PBEsol predicts that Mn2Sn (P-62m) (on the lattice of Mn2Ge) has a density of states within about 0.2 eV of the Fermi level of 0.778 states/eV per atom, a spin polarisation near the Fermi level of -17.87 % and a largest spin moment on one atom of 2.789 μB.
r²SCAN+D3(BJ) predicts that C₂CdN₂ (P4₂/mnm) has a hole mass (harmonic mean over directions) of 1.075 m_e.